At the r²SCAN+rVV10 level, a Se vacancy with added 2 H near the interface of amorphous HfO2 on monolayer WSe2 (1.6 Å into the monolayer WSe2 from interface 1) (remark: one site in one model; one charge is only metastable; the same calculation in HSE06 missed its lab check) shows a transition level above valence band of monolayer WSe2 (-2/-3) of 1.69 eV and a transition level above valence band of monolayer WSe2 (-3/-4) of 2.05 eV.